Simulation summary

Compound; Space group; Case; Theory; Remark; Result
orthorhombic C4 Si3 Ti1; Amm2; under biaxial strain of +2% in the (001) plane; PET-OMat-S (machine-learned potential); -; "energy relative to the unstrained cell 8.531 meV/atom; mean in-plane stress, positive in tension 5.952 GPa"
Rb3K3TeS2Se3; R3; +0.75% uniaxial strain along [1-100]; DFT-PBEsol; -; "energy relative to the unstrained cell 0.134 meV/atom; uniaxial stress, positive in tension 0.162 GPa"
tetragonal Cu1 Li1 Na1 P1 S4; I-4; under biaxial strain of -1.6% in the (001) plane; DFT-PBEsol; -; "energy relative to the unstrained cell 1.264 meV/atom; mean in-plane stress, positive in tension -0.665 GPa"
trigonal Al1 B1 P1 Sb1; P3m1; under biaxial strain of -1% in the (0001) plane; DFT-PBEsol; -; "energy relative to the unstrained cell 2.735 meV/atom; mean in-plane stress, positive in tension -2.295 GPa"
rhombohedral zinc silicon nitride (ZnSiN2); R-3m; uniaxial strain ε = +0.5% along [0001]; DFT-r2SCAN; -; "energy relative to the unstrained cell 0.351 meV/atom; uniaxial stress, positive in tension 2.547 GPa"
LiCu2BiS4; I-42m; -0.75% biaxial strain in the (001) plane; DFT-HSE06; -; "energy relative to the unstrained cell 0.432 meV/atom; mean in-plane stress, positive in tension -0.427 GPa"
wurtzite zinc(II) selenide; -; under biaxial strain of -4.5% in the (10-10) plane; WC; -; "energy relative to the unstrained cell 30.65 meV/atom; mean in-plane stress, positive in tension -4.755 GPa"
tetragonal Ga2 N1 P1; P4/mmm; under biaxial strain of +2.4% in the (001) plane; LAK; doubtful; energy relative to the unstrained cell 11.30 meV/atom
GeSi3; P-6m2; -1% biaxial strain in the (0001) plane; Tersoff (force field); -; "energy relative to the unstrained cell 2.717 meV/atom; mean in-plane stress, positive in tension -2.134 GPa"
tetragonal platinum monosulfide; -; [110], [001] shear strain component = +2.25%; GFN1-xTB (tight binding); doubtful: it relaxed to a cell whose proportions differ from the given one's by over 8%; "energy relative to the unstrained cell 0.519 meV/atom; shear stress 0.389 GPa"
tetragonal ordered MgS0.5Se0.5; P-4m2; under biaxial strain of +1.5% in the (100) plane; DFT-PBEsol; -; "energy relative to the unstrained cell 2.804 meV/atom; mean in-plane stress, positive in tension 1.258 GPa"
rhombohedral ordered In0.6Al0.4P0.8Sb0.2; R3m; under biaxial strain of +3% in the (0001) plane; r²SCAN+rVV10; -; "energy relative to the unstrained cell 19.14 meV/atom; mean in-plane stress, positive in tension 3.918 GPa"
Al2ZrO5; Cmcm; +1% biaxial strain in the (001) plane, other dimensions held; DFT-r2SCAN; -; "energy relative to the unstrained cell 3.044 meV/atom; mean in-plane stress, positive in tension 4.280 GPa"
hexagonal F6 In1 Th1 Tl1; P-6; under biaxial strain of +3% in the (0001) plane; DFT-PBEsol; -; "energy relative to the unstrained cell 8.529 meV/atom; mean in-plane stress, positive in tension 2.543 GPa"
LiLa2AuO2Te2; P-4m2; +0.75% biaxial strain in the (001) plane; DFT-PBEsol; -; "energy relative to the unstrained cell 0.868 meV/atom; mean in-plane stress, positive in tension 0.879 GPa"
Mg2GeO4; Fd-3m; +2% biaxial strain in the (001) plane; DFT (LDA); -; "energy relative to the unstrained cell 7.233 meV/atom; mean in-plane stress, positive in tension 5.837 GPa"
zincblende zinc(II) sulfide; -; under biaxial strain of -1% in the (110) plane; Stillinger-Weber (force field); -; "energy relative to the unstrained cell 1.267 meV/atom; mean in-plane stress, positive in tension -1.071 GPa"
CdIn2GeSbAs3; Cm; +0.75% uniaxial strain along [010]; B3LYP+SOC; -; "energy relative to the unstrained cell 0.336 meV/atom; uniaxial stress, positive in tension 0.475 GPa"
hexagonal barium disilicide (BaSi2); P6/mmm; -3% (11-20) biaxial strain, out-of-plane dimension fixed; DFT-PBEsol; doubtful; energy relative to the unstrained cell 19.49 meV/atom
plattnerite (lead(IV) oxide); -; uniaxial strain ε = +1.5% along [100]; DFT-PBEsol; -; "energy relative to the unstrained cell 0.524 meV/atom; uniaxial stress, positive in tension 0.823 GPa"
triclinic In1 P1 S3 Se1; P1; uniaxial strain ε = -3% along [001]; DFT-r2SCAN; -; "energy relative to the unstrained cell 2.913 meV/atom; uniaxial stress, positive in tension -1.180 GPa"
β-cristobalite SiO2; I-42d; +1.6% biaxial strain in the (001) plane; non-SCC DFTB (tight binding); -; "energy relative to the unstrained cell 0.891 meV/atom; mean in-plane stress, positive in tension 0.634 GPa"
orthorhombic Ta1 W3; Immm; under biaxial strain of -2% in the (001) plane; EAM (force field); -; "energy relative to the unstrained cell 21.34 meV/atom; mean in-plane stress, positive in tension -10.92 GPa"
NaSbSe2; R-3m; +0.75% biaxial strain in the (11-20) plane; DFT-r2SCAN; -; "energy relative to the unstrained cell 0.725 meV/atom; mean in-plane stress, positive in tension 0.591 GPa"
cubic Ni1 Ti2 W1; Fm-3m; uniaxial strain ε = +0.5% along [001]; EAM (force field); -; "energy relative to the unstrained cell 0.067 meV/atom; uniaxial stress, positive in tension 0.270 GPa"
tetragonal Al3 P2 Sb1; I-4m2; +2% (001) biaxial strain, out-of-plane dimension fixed; DFT-PBEsol; -; "energy relative to the unstrained cell 9.106 meV/atom; mean in-plane stress, positive in tension 3.058 GPa"
MgMoN2; P63/mmc; +2% biaxial strain in the (0001) plane; DFT-PBEsol; -; "energy relative to the unstrained cell 15.32 meV/atom; mean in-plane stress, positive in tension 12.92 GPa"
cubic Al1 Ca1 F6; Fm-3m; uniaxial strain ε = +1.5% along [111]; PET-MAD-S 1.6 (machine-learned potential); -; "energy relative to the unstrained cell 0.278 meV/atom; uniaxial stress, positive in tension 0.361 GPa"
rhombohedral cadmium cyanamide (CdCN2); R-3m; under biaxial strain of -0.5% in the (0001) plane; rev-vdW-DF2; -; "energy relative to the unstrained cell 0.264 meV/atom; mean in-plane stress, positive in tension -0.630 GPa"
rhombohedral ordered Mg0.5Zn0.5S0.5Se0.5; R3m; under biaxial strain of -1.6% in the (10-10) plane; DFT (LDA); -; "energy relative to the unstrained cell 3.357 meV/atom; mean in-plane stress, positive in tension -1.516 GPa"
rhombohedral ordered CdBeS1.5Se0.5; R3m; uniaxial strain ε = -0.5% along [1-100]; DFT-PBEsol; -; "energy relative to the unstrained cell 0.109 meV/atom; uniaxial stress, positive in tension -0.353 GPa"
InGa3NP2As; Pmm2; -1.5% biaxial strain in the (001) plane; DFT (LDA); -; "energy relative to the unstrained cell 3.800 meV/atom; mean in-plane stress, positive in tension -2.178 GPa"